Calculated properties

Formula; Symmetry; Case; Method; Remark; net magnetization [μB per atom]; experiment
fcc Fe; Fm-3m; -; DFT (PBE); "not the ground state; doubtful: the run may have ended in a false, metastable or unconverged electronic or spin state"; 1.11; Fe (fcc, Fm-3m): saturation moment per atom = 2.5 μB (film, metastable fcc, epitaxial, high-spin, lattice constant 3.65 A)
rhombohedral Mn2Ni4HgSi; R-3m; -; optB88-vdW; -; 0.95; -
tetragonal Mn3Ru3In2C2; P-4m2; -; DFT (PBEsol); -; 0.59; -
orthorhombic Ca2Cr2O5; Pbam; (001) in-plane biaxial strain of +2%, no out-of-plane cell relaxation; DFT (PBEsol); not the ground state; 0.67; -
orthorhombic Pb2MgFeO4; Pmmm; -; DFT (PBE); -; 0.39; -
cubic FePb2TaO6; Fm-3m; +2% (111) biaxial strain; HSE06 hybrid DFT; doubtful; 0.50; -
Fe6SnGe2Si3; P3m1; +1.2% uniaxial strain along [0001]; DFT (PBEsol); -; 0.55; -
monoclinic Ti3Cr2N5; C2/m; (010) in-plane biaxial strain of +1.6%, no out-of-plane cell relaxation; DFT (PBEsol); -; 0.41; -
tetragonal MnTl2V2O8; P4bm; -; PBE+U; -; 0.23; -
tetragonal CuNi2O3; I4/mmm; -; DFT-LDA; -; 0.00; -
KCrSn3O8; Cm; -; r2SCAN meta-GGA; -; 0.23; -
trigonal RhCo; P3m1; +1.2% (0001) biaxial strain; DFT (PBE); -; 0.89; -